DFT results

Within rev-vdW-DF2, solid Ru(C10H16)(cod) (C10H16 has SMILES C=C[CH-]CCC(C)=C([CH2-])C) (molecular crystal, space group Pbca, 8 formula units per primitive cell) is found to have a mean Ru-C bond length of 2.233 Å, an intermolecular d_min(C···H) of 2.69 Å, a shortest intermolecular H···H distance of 2.15 Å and a shortest intermolecular C···C distance of 3.51 Å.